Computed values

monoclinic O2Zr, chlorine-hydrogen pair (Cl_O–H_i), C1-symmetric defect at the 3-fold O site, q = 0; r²SCAN; minimum H-Zr bond distance at the defect in the 72-site cell with one k-point 1.957 angstrom; net μ_spin 0 Bohr magnetons